DFT results

When the neutral platinum vacancy (V_Pt) in Pt4LaCa (#216) (24-atom cell) is calculated with GGA-PBEsol, the near-Fermi-level density of states (DOS, window half-width ≈ 0.4 eV) is 0.586 states/eV per atom.